Computed values

DFT-r2SCAN predicts that the recoil ejection of SiCl3 from the surface of H/Si$_{0.5}$Ge$_{0.5}$(100)-(2×1) (1 H per dimer atom) + HCl (4.9 nm⁻²) (recoil group: whole SiCl$_{3}$, direction: outward normal, surface attachment: 1 Si-Ge bond, depth of group's Si below highest atom: 1.18 Å, cell: 1.22 nm², temperature: 0 K) has a bond length d_Si–Ge to the substrate before the impulse of 2.38 Å, a mean Si-Cl bond length within the group (before the kick) of 2.04 Å and a net Bader charge on the group before the kick of -0.04 e.